Simulation summary

- reaction Ru(Me-amd)2(CO)2* + H* → Ru(Me-amd)(CO)2* + HMe-amd* on Ru(0001), HMe-amd: N,N'-dimethylacetamidine, Me-amd: N,N'-dimethylacetamidinate: rev-vdW-DF2 (remark: this method puts whole depositions too far uphill) reaction energy at infinite separation of the adsorbed species -1.40 eV